Computed values

amorphous mixed oxide of indium, gallium and zinc in the atomic proportions 10:1:1, O atom (bonded to 4 In; 2.95 Å from the defect) at an O vacancy with one H 2.5 Å away (charge -1; as H on metal; the missing O was bonded to 2 In and 1 Ga; the metals nearest to the vacant site are In at 1.4 Å, Ga at 1.6 Å, In at 2.2 Å, In at 3.2 Å and In at 3.5 Å)
functional: r2SCAN
remark: not checked against measurements; a learned potential made the glass; metals trap two of the electrons, and in HSE06 such forms are almost never as stable as charge +1; without the cell's charged background, about 0.2 eV higher per unit of positive charge; with the core hole its sign may differ
initial-state O 1s binding-energy shift (relative to its element's mean in the defect-free film): 0.47 eV
initial-state O 1s binding-energy shift (relative to the same atom without the defect): 0.20 eV

InGaZnO₄ (amorphous, low density, 5.24 g/cm³), Zn atom (neighbours O at 1.87, 1.88 and 1.90 Å; nearest metal Ga at 2.83 Å; 2.78 Å from the defect) at an O vacancy holding one H (charge 0; as H on metal; the missing O was bonded to 2 Ga and 1 Zn; nearest metals Ga at 2.1 Å, Ga at 2.5 Å, Zn at 2.7 Å, Ga at 3.4 Å and In at 3.4 Å)
functional: r2SCAN
remark: not checked against measurements; a learned potential made the glass; the isotropic part lacks core polarization; this form is never the stable one in HSE06
isotropic ⁶⁷Zn hyperfine coupling: -4.1 MHz
principal ⁶⁷Zn hyperfine value (smallest in size): -3.7 MHz
principal ⁶⁷Zn hyperfine value (middle in size): -4.2 MHz
principal ⁶⁷Zn hyperfine value (largest in size): -4.5 MHz

aqueous conversion of [Ce(C3H2O4)(OH)(H2O)4]⁺ (pentagonal bipyramidal, singlet, ligand bound by 2 carboxyl O) to [Ce(C3H3O4)(OH)2(H2O)5]⁺ (dodecahedral, singlet, ligand bound by 1 carboxyl O, protonated at carboxyl O), balanced by liquid water; ligand, in any protonation state: malonate
functional: ωB97M-V/SMD//B3LYP-D4 with 12 explicit outer waters and a learned potential's vibrations
remark: not checked against measurements; unsure by about 10 kJ/mol
standard Gibbs energy change at 25 °C: 20.0 kJ/mol

MgO in Fm-3m, Tc on Mg's site, net spin 3 μB at charge +2 and 2 μB at charge +1
functional: HISS
remark: such values missed their lab check
relaxation energy (charge +2, from the geometry of charge +1): 1.25 eV
Huang Rhys factor (charge +2, from the geometry of charge +1): 15
effective phonon energy (charge +2, along the +2/+1 configuration coordinate): 80 meV
relaxation energy (charge +1, from the geometry of charge +2): 1.27 eV
Huang Rhys factor (charge +1, from the geometry of charge +2): 15
effective phonon energy (charge +1, along the +2/+1 configuration coordinate): 79 meV

wurtzite aluminum nitride, complex formed by a Ca atom occupying an Al lattice site and a Mg atom occupying an Al lattice site (Ca_Al–Mg_Al), q = +1, S = 3/2, approximate Cs symmetry
functional: DD-PBE0 on HSE06 geometries
remark: a state with opposed spins is lower; the ground state is unsure
net spin on all the Al atoms: 0.00 electrons
net spin on all the Ca atoms: 0.14 electrons
net spin on all the Mg atoms: 0.01 electrons
net spin on all the N atoms: 2.86 electrons

adsorbate-free Pt (111) facet, O atom (in C4H10AlO; bonded to C and Al, and to Pt of the surface) of the adsorbed product of the step AlMe2(OiPr) → AlMe(OiPr)* + Me*, adsorption density 0.94 nm⁻²
functional: PBEsol ΔSCF on r2SCAN+rVV10 geometries
remark: not checked against measurements; the program warned about the relaxation's electronic state; the product may have lower forms
core-level O 1s binding-energy shift (relative to O bonded to C and Al in gaseous AlMe2(OiPr), after adding the adsorbate-free surface's work function): -0.40 eV

Ir(111) surface, no adsorbates or surface termination groups, reaction Ru(EtCp)2 → C14H17Ru* + H* (dissociative adsorption), surface cell area 1.02 nm²
functional: r2SCAN+rVV10
remark: other bonds change too; the product has a lower form
zero-point correction to the reaction energy (from the separated reactants to the product): -0.16 eV

cation-codoped polar orthorhombic HfO₂ containing Al (6.25% of cation sites) and Ta (6.25% of cation sites), Hf₂₈Al₂Ta₂O₆₄ SQS supercell, one configuration, matched to the polar phase's (001) plane at 0% biaxial strain, own lowest-energy orientation
functional: r2SCAN+rVV10
mean Bader charge of Al: 2.60 e
mean Bader charge of Hf: 2.73 e
mean Bader charge of Ta: 3.04 e
mean Bader charge of O: -1.37 e

dissociation of adsorbed SiH₃N(CH₃)₂ into SiH₂N(CH₃)₂* and H* on Si-terminated CoSi₂(111) bearing 0.7 ⁱPr-DAD per nm², 1.49 nm² cell, iPr-dad: 1,4-diisopropyl-1,4-diazabutadiene
functional: r2SCAN+rVV10//rev-vdW-DF2
remark: the same calculation in rev-vdW-DF2 missed its lab check on clean surfaces' barriers; the clean surface was searched harder than the layer; the saddle is mainly another motion than the bond's breaking; the clean surface's cell may differ in width; the clean surface's value is doubtful
energy of the transition state less that on the clean surface, both relative to the gas: 0.29 eV

bare NiO(100), etch step *Ni + *OH + HF(g) → *Ni-F + H2O(g) (HF turning OH into H2O; once the site has reacted with 1 HF), 1.38 nm² cell
functional: RPBE//r2SCAN+rVV10
remark: not checked against measurements; no Hubbard U
adsorption energy before reaction (negative if bound): -0.70 eV
reaction energy (from the separated reactants to the separated products): 0.27 eV

amorphous mixed oxide of indium, gallium and zinc in the atomic proportions 1:2:1, Zn atom (bonded to 4 O; 2.82 Å from the defect) at an O vacancy holding two H (charge 0; as two H on metals; the missing O was bonded to 2 Ga and 1 Zn; nearest metals Zn at 1.7 Å, Ga at 1.9 Å, Ga at 2.1 Å, Ga at 3.1 Å and Zn at 3.3 Å)
functional: LAK on r2SCAN geometries
remark: such values missed their lab check; a learned potential made the glass
quadrupole coupling C_Q of ⁶⁷Zn: 19.4 MHz

β-gallium(III) oxide in C2/m, Sr atom occupying a Ga lattice site (Sr_Ga), 6-fold O-coordinated Ga site, mean distance 2.00 Å, total magnetic moment 1 μB for q = +2 and 2 μB for q = +1
functional: r2SCAN
remark: the same atoms are lower as another defect; the spin is unsure; may be a broken-symmetry spin state; one charge would lose its carrier to a band; this method missed its lab check
transition level above valence band (+2/+1): -0.25 eV
transition level below conduction band (+2/+1): 3.27 eV